Computed values

lead tin oxide PbSnO2, freestanding sheet | HSE06 | E_vac − E_CBM 1.89 eV
gallium selenide GaSe, freestanding sheet, uniaxial ε = -0.5% along the shortest lattice translation | PBE | E_vac − E_CBM 3.97 eV
In2SeS, sheet | LDA (remark: doubtful) | E_vac − E_CBM 4.69 eV
bismuth sulfide Bi2S3, freestanding sheet, in-plane εxx = εyy = -2% | PBEsol | E_vac − E_CBM 4.30 eV
In2TeSe, freestanding sheet, in-plane uniaxial ε = +1%, ⊥ shortest lattice translation | LDA (remark: doubtful) | E_vac − E_CBM 4.37 eV
GeSnS2Se2, freestanding sheet | PBE | E_vac − E_CBM 5.59 eV
WSeTe, freestanding sheet | LDA (remark: doubtful) | E_vac − E_CBM 4.23 eV
molybdenum tungsten oxide MoW3O8, freestanding sheet | PBEsol | E_vac − E_CBM 5.14 eV
GaN, sheet | PBE | E_vac − E_CBM 3.12 eV
SnO, sheet | r²SCAN | E_vac − E_CBM 2.36 eV
Ga4SeS3, sheet, +1.6% uniaxial strain in its plane, at right angles to a shortest lattice vector | r2SCAN+D3(BJ) (remark: doubtful) | E_vac − E_CBM 3.73 eV
As2Se3, freestanding sheet | rSCAN | E_vac − E_CBM 4.57 eV
GeSe, sheet | PBEsol | E_vac − E_CBM 3.44 eV
tungsten sulfide WS2, freestanding sheet | PBE0@PBE | E_vac − E_CBM 3.33 eV
Mo2S3Se, freestanding sheet | vdW-DF-cx (remark: doubtful) | E_vac − E_CBM 3.94 eV
VSeTe, sheet | PW91 (remark: doubtful) | E_vac − E_CBM 5.25 eV
Hf2SSe3, freestanding sheet | HSE06 | E_vac − E_CBM 4.77 eV
BiSbTe3, freestanding sheet, in-plane εxx = εyy = +3.2% | LDA | E_vac − E_CBM 5.05 eV
GeSb2Te4, sheet, on the lattice of SnSb2Te4 | r²SCAN | E_vac − E_CBM 4.30 eV
niobium tungsten rhenium sulfide NbWReS6, freestanding sheet, in-plane εxx = εyy = +1.2% | PBE | E_vac − E_CBM 4.59 eV
molybdenum telluride MoTe2, freestanding sheet | SCAN | E_vac − E_CBM 3.74 eV
Sn5S9Se, freestanding sheet, in-plane εxx = εyy = +1% | PBEsol (remark: doubtful) | E_vac − E_CBM 5.30 eV
HgGeBr5Cl, freestanding sheet | LAK (remark: doubtful) | E_vac − E_CBM 5.14 eV
Sb2Se2Te, sheet, +1.5% biaxial strain in its plane | LAK (remark: doubtful) | E_vac − E_CBM 5.02 eV